{"formula": "TbB2", "sg": "P6/mmm", "xc": "r²SCAN", "⟨V_Bader⟩(Tb) [Å³]": 14.8, "⟨V_Bader⟩(B) [Å³]": 11.0}
{"formula": "CsCmO3", "sg": "Pm-3m", "xc": "r²SCAN", "⟨V_Bader⟩(Cs) [Å³]": 27.7, "mean Bader volume per curium atom [Å³]": 14.9, "⟨V_Bader⟩(O) [Å³]": 13.9}
{"formula": "Cu2AuBr8", "sg": "C2/m", "xc": "r2SCAN+U+rVV10", "⟨V_Bader⟩(Cu) [Å³]": 15.3, "⟨V_Bader⟩(Au) [Å³]": 21.0, "⟨V_Bader⟩(Br) [Å³]": 34.1}
{"formula": "BiGa2In9", "sg": "P4/mmm", "xc": "r²SCAN", "⟨V_Bader⟩(In) [Å³]": 25.5, "⟨V_Bader⟩(Ga) [Å³]": 22.9, "⟨V_Bader⟩(Bi) [Å³]": 32.0}
{"formula": "IrScRa2O6", "sg": "Fm-3m", "xc": "r²SCAN", "⟨V_Bader⟩(Ra) [Å³]": 23.4, "⟨V_Bader⟩(Sc) [Å³]": 8.5, "⟨V_Bader⟩(Ir) [Å³]": 11.2, "⟨V_Bader⟩(O) [Å³]": 12.3}
{"formula": "ScZr2NiIr2Al3", "sg": "Amm2", "xc": "r²SCAN", "⟨V_Bader⟩(Sc) [Å³]": 10.5, "⟨V_Bader⟩(Zr) [Å³]": 13.4, "⟨V_Bader⟩(Ni) [Å³]": 25.5, "⟨V_Bader⟩(Ir) [Å³]": 29.4, "⟨V_Bader⟩(Al) [Å³]": 9.6}
{"formula": "benjaminite (Bi7Ag3S12)", "xc": "r²SCAN", "⟨V_Bader⟩(Ag) [Å³]": 20.0, "⟨V_Bader⟩(Bi) [Å³]": 22.6, "⟨V_Bader⟩(S) [Å³]": 26.8}
{"formula": "RhFeZrHf", "sg": "F-43m", "xc": "r²SCAN", "⟨V_Bader⟩(Hf) [Å³]": 14.1, "⟨V_Bader⟩(Zr) [Å³]": 13.7, "⟨V_Bader⟩(Fe) [Å³]": 17.2, "⟨V_Bader⟩(Rh) [Å³]": 22.5}
{"formula": "Ni7Li4O14", "sg": "P-1", "xc": "r2SCAN+U", "⟨V_Bader⟩(Li) [Å³]": 3.0, "⟨V_Bader⟩(Ni) [Å³]": 7.1, "⟨V_Bader⟩(O) [Å³]": 12.1}
{"formula": "CrFr2F5", "sg": "P4/mmm", "xc": "r2SCAN+U", "⟨V_Bader⟩(Fr) [Å³]": 38.2, "⟨V_Bader⟩(Cr) [Å³]": 7.5, "⟨V_Bader⟩(F) [Å³]": 15.2}
{"formula": "La2Pd3PtZn4", "sg": "P-4m2", "xc": "r²SCAN", "⟨V_Bader⟩(La) [Å³]": 22.0, "⟨V_Bader⟩(Pd) [Å³]": 22.0, "⟨V_Bader⟩(Pt) [Å³]": 23.2, "⟨V_Bader⟩(Zn) [Å³]": 14.8}
{"formula": "GaYb", "sg": "Pm-3m", "xc": "r²SCAN", "⟨V_Bader⟩(Yb) [Å³]": 17.4, "⟨V_Bader⟩(Ga) [Å³]": 27.8}
{"formula": "Au3AgCu2", "sg": "P4/mmm", "xc": "r²SCAN", "⟨V_Bader⟩(Cu) [Å³]": 10.9, "⟨V_Bader⟩(Ag) [Å³]": 15.8, "⟨V_Bader⟩(Au) [Å³]": 18.4}
{"formula": "SnHfS2", "sg": "R-3m", "xc": "r²SCAN", "⟨V_Bader⟩(Hf) [Å³]": 12.3, "⟨V_Bader⟩(Sn) [Å³]": 31.7, "⟨V_Bader⟩(S) [Å³]": 25.5}
{"formula": "Sn2Nb3Ti2", "sg": "C2/m", "xc": "r²SCAN", "⟨V_Bader⟩(Ti) [Å³]": 13.3, "⟨V_Bader⟩(Nb) [Å³]": 18.3, "⟨V_Bader⟩(Sn) [Å³]": 24.5}
{"formula": "C9H20N2O4", "sg": "P21", "xc": "r2SCAN+rVV10", "⟨V_Bader⟩(C) [Å³]": 7.6, "⟨V_Bader⟩(H) [Å³]": 5.5, "⟨V_Bader⟩(O) [Å³]": 17.0, "⟨V_Bader⟩(N) [Å³]": 12.6}
{"formula": "Pt3InO6", "sg": "Cmmm", "xc": "r²SCAN", "⟨V_Bader⟩(Pt) [Å³]": 15.4, "⟨V_Bader⟩(In) [Å³]": 12.1, "⟨V_Bader⟩(O) [Å³]": 10.1}
{"formula": "Zn2TiMg", "sg": "P4/mmm", "xc": "r²SCAN", "⟨V_Bader⟩(Mg) [Å³]": 6.2, "⟨V_Bader⟩(Ti) [Å³]": 12.4, "⟨V_Bader⟩(Zn) [Å³]": 23.0}
{"formula": "RbPO3", "sg": "P21/c", "xc": "r²SCAN", "⟨V_Bader⟩(Rb) [Å³]": 26.6, "⟨V_Bader⟩(P) [Å³]": 3.0, "⟨V_Bader⟩(O) [Å³]": 18.0}
{"formula": "NiZr5", "sg": "Cm", "xc": "r²SCAN", "⟨V_Bader⟩(Zr) [Å³]": 21.2, "⟨V_Bader⟩(Ni) [Å³]": 20.5}
{"formula": "IrFe3P8", "sg": "P2/m", "xc": "r²SCAN", "⟨V_Bader⟩(Fe) [Å³]": 9.6, "⟨V_Bader⟩(Ir) [Å³]": 15.6, "⟨V_Bader⟩(P) [Å³]": 14.3}
{"formula": "SnPd2Ca2", "sg": "C2/c", "xc": "r²SCAN", "⟨V_Bader⟩(Ca) [Å³]": 14.6, "⟨V_Bader⟩(Pd) [Å³]": 27.2, "⟨V_Bader⟩(Sn) [Å³]": 30.6}
{"formula": "Fe3Ti", "sg": "Cmcm", "xc": "r²SCAN", "⟨V_Bader⟩(Ti) [Å³]": 9.7, "⟨V_Bader⟩(Fe) [Å³]": 13.4}
{"formula": "Zn5CuPt6", "sg": "Immm", "xc": "r²SCAN", "⟨V_Bader⟩(Pt) [Å³]": 18.0, "⟨V_Bader⟩(Cu) [Å³]": 10.4, "⟨V_Bader⟩(Zn) [Å³]": 10.0}
{"formula": "Hf2Se3S3", "sg": "Pm", "xc": "r2SCAN+rVV10", "⟨V_Bader⟩(Hf) [Å³]": 12.5, "⟨V_Bader⟩(Se) [Å³]": 25.9, "⟨V_Bader⟩(S) [Å³]": 25.6}
{"formula": "NpZn2RbCl8", "sg": "R-3", "xc": "r2SCAN+U", "⟨V_Bader⟩(Rb) [Å³]": 31.3, "⟨V_Bader⟩(Zn) [Å³]": 12.7, "⟨V_Bader⟩(Np) [Å³]": 21.3, "⟨V_Bader⟩(Cl) [Å³]": 32.8}
{"formula": "CrSbI6", "sg": "C2", "xc": "r2SCAN+U+rVV10", "⟨V_Bader⟩(Cr) [Å³]": 11.8, "⟨V_Bader⟩(Sb) [Å³]": 22.8, "⟨V_Bader⟩(I) [Å³]": 45.1}
{"formula": "InTe", "sg": "C2/m", "xc": "r2SCAN+rVV10", "⟨V_Bader⟩(In) [Å³]": 26.7, "⟨V_Bader⟩(Te) [Å³]": 44.2}
{"formula": "PdCs2At6", "sg": "Fm-3m", "xc": "r2SCAN+rVV10", "⟨V_Bader⟩(Cs) [Å³]": 37.9, "⟨V_Bader⟩(Pd) [Å³]": 18.0, "⟨V_Bader⟩(At) [Å³]": 47.8}
{"formula": "Rh3Co", "sg": "P-6m2", "xc": "r²SCAN", "⟨V_Bader⟩(Co) [Å³]": 10.7, "⟨V_Bader⟩(Rh) [Å³]": 14.0}
{"formula": "TaNb5", "sg": "Cmmm", "xc": "r²SCAN", "⟨V_Bader⟩(Ta) [Å³]": 19.4, "⟨V_Bader⟩(Nb) [Å³]": 17.7}
{"formula": "CdCu2SiTe2S2", "sg": "C2", "xc": "r²SCAN", "⟨V_Bader⟩(Cu) [Å³]": 15.5, "⟨V_Bader⟩(Cd) [Å³]": 21.5, "⟨V_Bader⟩(Si) [Å³]": 11.4, "⟨V_Bader⟩(Te) [Å³]": 35.0, "⟨V_Bader⟩(S) [Å³]": 25.9}